Simulation summary

According to RPBE//r2SCAN+rVV10, the reaction Zr(SCH3)3* + F* → Zr vacancy + ZrF(SCH3)3(g) at a top Zr atom (originally bonded to 6 F; already out on the surface, 6.4 Å from its lattice site) on fluorine-terminated m-ZrO$_2$(-111) with a F surface density of 18.0 nm⁻² (after surface restructuring, in a cell of 1.33 nm²) (remark: not checked against measurements; a state may be metastable; includes a rearrangement of the surface; the surface has many rebuilt forms, and lower ones may exist; the surface is metastable, as it has a lower form) has an etch product desorption energy of 0.43 eV.
According to r2SCAN+rVV10, the reaction Sc(CH3COO)2* + F* → Sc vacancy + ScF(CH3COO)2(g) at a top Sc atom (originally bonded to 5 F) on fivefold-coordinated site on ScF$_3$(100) (1.62 nm^2 surface supercell) (remark: not checked against measurements; a state may be metastable; includes a rearrangement of the surface; the vacancy's form may be peculiar to r2SCAN+rVV10) has an etch product desorption energy of 5.85 eV.
At the HSE06-D3(BJ)//r2SCAN+rVV10 level, the reaction Co(NH3)* + 2 Cl* → CoCl2(NH3)(g) at the added Co atom (originally bonded to 4 Cl) on CoCl$_2$(10-14) with a single CoCl$_2$ unit added (1.49 nm^2 surface supercell) (remark: not checked against measurements) shows an etch product desorption energy of 1.85 eV.
At the rev-vdW-DF2//r2SCAN+rVV10 level, the reaction La(CH3COO)3* + 3 H* (on O) → La vacancy holding 3 H + La(CH3COO)3(g) at a top La atom (originally bonded to 6 O) on bare h-La$_2$O$_3$(0001) slab (1.20 nm^2 surface supercell) (remark: not checked against measurements; a state may be metastable) shows an etch product desorption energy of 4.20 eV.
According to RPBE//r2SCAN+rVV10, the reaction Ga(NH3)2* + 3 F* → Ga vacancy + GaF3(NH3)2(g) at a top Ga atom (originally bonded to 5 F) on GaF$_3$ in amorphous form (1.39 nm^2 surface supercell) (remark: not checked against measurements; one site of one small amorphous model) has an etch product desorption energy of 1.40 eV.
According to rev-vdW-DF2//r2SCAN+rVV10, the reaction Cr(hfac)* + 2 F* → Cr vacancy + CrF2(hfac)(g) at a top Cr atom (originally bonded to 5 F) on fivefold-coordinated site on CrF$_3$(01-12) (1.27 nm^2 surface supercell) (remark: not checked against measurements; includes a rearrangement of the surface; its electronic state is in doubt) has an etch product desorption energy of 5.71 eV.
According to r2SCAN+rVV10, the reaction Al(SCH3)3* → Al vacancy + Al(SCH3)3(g) at a top Al atom (originally bonded to 5 F) on α-AlF3(01-12) at its fivefold site (1.92 nm² cell) (remark: not checked against measurements; a state may be metastable) has an etch product desorption energy of 4.00 eV.
At the RPBE//r2SCAN+rVV10 level, the reaction YCl3(TMEDA)* + 3 H* (on O) → Y vacancy holding 3 H + YCl3(TMEDA)(g) (TMEDA = tetramethylethylenediamine) at a top Y atom (originally bonded to 5 O) on clean bixbyite Y$_2$O$_3$(111) (1.94 nm^2 surface supercell) (remark: not checked against measurements; a state may be metastable) shows an etch product desorption energy of 2.89 eV.